Computed values

## NH3(a) + O(a) → NH2(a) + OH(a) reaction on the Si-terminated (10-11) slab of hexagonal MoSi2
harmonic transition-state theory on rev-vdW-DF2 results
remark: this method missed its lab check on barriers
300 °C reverse rate constant per site at unit coverages, log10(k/s⁻¹): 9.6

## reaction cyclo[C(CCH)CCHCHCHCH]* → cyclo[C(C)CCHCHCHCH]* + CH* on Mo(110) precovered with 10.7 O per nm², slab cell with a surface area of 1.12 nm²
harmonic transition-state theory on r2SCAN+rVV10//rev-vdW-DF2 results
remark: the same calculation in rev-vdW-DF2 missed its lab check on clean surfaces' barriers; the layer has a lower arrangement that the search missed; the barrier may be too high, as the path starts above the reactants' lowest state; the layer rearranges into a higher form than its reference, and a lower one may exist
300 °C reverse rate constant per site at unit coverages, log10(k/s⁻¹): -1.4

## reaction N2H4* + Cl* → NH2NH* + HCl* on Ru(0001) precovered with 6.9 Cl per nm², slab cell with a surface area of 1.02 nm²
harmonic transition-state theory on r2SCAN+rVV10//rev-vdW-DF2 results
remark: the same calculation in rev-vdW-DF2 missed its lab check on clean surfaces' barriers; an adsorbed state may be short-lived; the barrier may be too high, as the path starts above the reactants' lowest state
300 °C reverse rate constant per site at unit coverages, log10(k/s⁻¹): 10.0

## acac_ad + CH3OH_ad → Hacac_ad + CH3O_ad on the (111) surface of Rh, Hacac: acetylacetone (enol), acac: acetylacetonate
harmonic transition-state theory on rev-vdW-DF2 results
remark: this method missed its lab check on barriers
300 °C reverse rate constant per site at unit coverages, log10(k/s⁻¹): 10.3